Computed values

With DFT (PBEsol), we obtain for a (101)-oriented film of MoCr$_{8}$ (~8 Å slab cut parallel to {310} of the cubic parent structure, with V occupying the outermost Cr sites) an average nearest-neighbor distance ⟨d$_{NN}$⟩ of 2.345 Å, a vertical distance between the top and bottom atoms of 7.065 Å and a separation between a replacement atom and the closest atom in the rest of the thin film of 2.241 Å.
With DFT (r2SCAN), we obtain for the (100) surface of SrMgAg (P4/nmm, #129) (9.1 Å thin film) an average nearest-neighbor distance ⟨d$_{NN}$⟩ of 2.979 Å, a vertical distance between the film's topmost and bottommost nuclei of 6.872 Å and a minimum interatomic distance of 2.785 Å.
Calculations on a (110)-oriented film of Ti$_{3}$TaNb (approximately 10 Å thick, indexed in the ordered unit cell, with V on the outermost Nb sites) with DFT (PBEsol) yield an average nearest-neighbor distance ⟨d$_{NN}$⟩ of 2.661 Å, a vertical distance between the top and bottom atoms of 8.445 Å and a separation between a replacement atom and the closest atom in the rest of the thin film of 2.526 Å.
Calculations on the (010) surface of La$_{6}$Te$_{3}$SeS$_{2}$ (C2/m, #12) (6.4 Å thin film) with DFT (r2SCAN) yield an average nearest-neighbor distance ⟨d$_{NN}$⟩ of 2.993 Å, a vertical distance between the film's topmost and bottommost nuclei of 4.849 Å and a minimum interatomic distance of 2.893 Å.
Calculations on a two-dimensional crystal of CoFCl (P2$_{1}$/m, #11) (2L) with r2SCAN+rVV10 yield an average nearest-neighbor distance ⟨d$_{NN}$⟩ of 2.149 Å, a vertical distance between the top and bottom atoms of 8.384 Å and a mean interlayer d-spacing of 5.489 Å.
With DFT (r2SCAN), we obtain for the (11$\bar{2}$0) surface of Ta$_{4}$C$_{2}$SbAs (P$\bar{6}$m2, #187) (5.0 Å thin film) an average nearest-neighbor distance ⟨d$_{NN}$⟩ of 2.279 Å, a vertical distance between the film's topmost and bottommost nuclei of 4.218 Å and a minimum interatomic distance of 2.075 Å.
Calculations on the (110) surface of SrWO$_{4}$ (Cmc2$_{1}$, #36) (7.5 Å thin film) with DFT (PBEsol) yield an average nearest-neighbor distance ⟨d$_{NN}$⟩ of 1.913 Å, a vertical distance between the film's topmost and bottommost nuclei of 7.135 Å and a minimum interatomic distance of 1.758 Å.
With hybrid DFT (HSE06), we obtain for the (001) surface of Rb$_{2}$PdN$_{2}$O$_{4}$Cl$_{2}$ (Cmce, #64) (11.6 Å thin film) an average nearest-neighbor distance ⟨d$_{NN}$⟩ of 1.822 Å, a vertical distance between the film's topmost and bottommost nuclei of 11.24 Å and a minimum interatomic distance of 1.222 Å.
With DFT (PBEsol), we obtain for the (11-20) surface of Ni3AgAl4 (R3m) (6.8 Å film) an average nearest-neighbor distance ⟨d$_{NN}$⟩ of 2.513 Å, a vertical distance between the film's topmost and bottommost nuclei of 5.752 Å and a minimum interatomic distance of 2.278 Å.
Calculations on a two-dimensional crystal of Ti$_{2}$PSe$_{2}$ (R$\bar{3}$m, #166) (1 ML) with r2SCAN+D3(BJ) yield an average nearest-neighbor distance ⟨d$_{NN}$⟩ of 2.503 Å, a vertical distance between the top and bottom atoms of 5.946 Å and an a-axis length of 3.504 Å.
With hybrid DFT (HSE06), we obtain for the (11$\bar{2}$0) surface of MgCd$_{2}$Hg$_{2}$Te$_{5}$ (R3m, #160) (9.2 Å thin film) an average nearest-neighbor distance ⟨d$_{NN}$⟩ of 2.773 Å, a vertical distance between the film's topmost and bottommost nuclei of 7.487 Å and a minimum interatomic distance of 2.744 Å.
Calculations on the (110) surface of SrSiAs$_{2}$ (I$\bar{4}$2d, #122) (7.5 Å thin film) with hybrid DFT (HSE06) yield an average nearest-neighbor distance ⟨d$_{NN}$⟩ of 2.475 Å, a vertical distance between the film's topmost and bottommost nuclei of 6.454 Å and a minimum interatomic distance of 2.205 Å.
With DFT (r2SCAN), we obtain for the (110) surface of BaSr2Ca3 (P4/mmm) (6.5 Å film) an average nearest-neighbor distance ⟨d$_{NN}$⟩ of 3.933 Å and a minimum interatomic distance of 3.917 Å.
With DFT (r2SCAN), we obtain for the (11$\bar{2}$0) surface of La$_{3}$As$_{2}$S (P$\bar{3}$m1, #164) (12.8 Å thin film) an average nearest-neighbor distance ⟨d$_{NN}$⟩ of 2.958 Å, a vertical distance between the film's topmost and bottommost nuclei of 10.86 Å and a minimum interatomic distance of 2.867 Å.
With DFT (r2SCAN), we obtain for the (001) surface of Rb$_{2}$HgGeSe$_{4}$ (I$\bar{4}$2m, #121) (10.4 Å thin film) an average nearest-neighbor distance ⟨d$_{NN}$⟩ of 2.665 Å, a vertical distance between the film's topmost and bottommost nuclei of 9.938 Å and a minimum interatomic distance of 2.329 Å.
With DFT (r2SCAN), we obtain for the (110) surface of Zr3Ti2Ag (P4/mmm) (6.5 Å film) an average nearest-neighbor distance ⟨d$_{NN}$⟩ of 2.915 Å, a vertical distance between the film's topmost and bottommost nuclei of 4.392 Å and a minimum interatomic distance of 2.830 Å.
Calculations on the (110) surface of Ga$_{3}$As$_{2}$Sb (Cmc2$_{1}$, #36) (12.1 Å thin film) with hybrid DFT (HSE06) yield an average nearest-neighbor distance ⟨d$_{NN}$⟩ of 2.473 Å, a vertical distance between the film's topmost and bottommost nuclei of 11.50 Å and a minimum interatomic distance of 2.399 Å.
Calculations on the (110) surface of RaPo (Fm$\bar{3}$m, #225) (12.9 Å thin film) with hybrid DFT (HSE06) yield an average nearest-neighbor distance ⟨d$_{NN}$⟩ of 3.603 Å, a vertical distance between the film's topmost and bottommost nuclei of 10.43 Å and a minimum interatomic distance of 3.544 Å.
With DFT (PBEsol), we obtain for the (11$\bar{2}$0) surface of Cr$_{4}$AuGeC$_{2}$ (P$\bar{6}$m2, #187) (5.8 Å thin film) an average nearest-neighbor distance ⟨d$_{NN}$⟩ of 2.069 Å, a vertical distance between the film's topmost and bottommost nuclei of 4.366 Å and a minimum interatomic distance of 1.875 Å.
Calculations on the (101) surface of Rh2AgZn3 (P4/mmm) (11.5 Å film) with DFT (r2SCAN) yield an average nearest-neighbor distance ⟨d$_{NN}$⟩ of 2.544 Å, a vertical distance between the film's topmost and bottommost nuclei of 10.24 Å and a minimum interatomic distance of 2.467 Å.
With HSE06+D3, we obtain for a two-dimensional crystal of RhPoBr (C2/m, #12) (1 ML) an average nearest-neighbor distance ⟨d$_{NN}$⟩ of 2.633 Å, a vertical distance between the top and bottom atoms of 2.922 Å, an a-axis length of 3.777 Å and a cell parameter along the b axis of 6.792 Å.
Calculations on the (010) surface of In$_{4}$GaAs$_{3}$Sb$_{2}$ (Cm, #8) (8.7 Å thin film) with DFT (r2SCAN) yield an average nearest-neighbor distance ⟨d$_{NN}$⟩ of 2.602 Å, a vertical distance between the film's topmost and bottommost nuclei of 7.540 Å and a minimum interatomic distance of 2.431 Å.
With DFT (r2SCAN), we obtain for the (001) surface of NbNiSi (Pnma, #62) (10.5 Å thin film) an average nearest-neighbor distance ⟨d$_{NN}$⟩ of 2.399 Å, a vertical distance between the film's topmost and bottommost nuclei of 9.231 Å and a minimum interatomic distance of 2.262 Å.
With DFT (r2SCAN), we obtain for the (100) surface of ZrTaSi (P4/nmm, #129) (5.7 Å thin film) an average nearest-neighbor distance ⟨d$_{NN}$⟩ of 2.702 Å, a vertical distance between the film's topmost and bottommost nuclei of 3.932 Å and a minimum interatomic distance of 2.677 Å.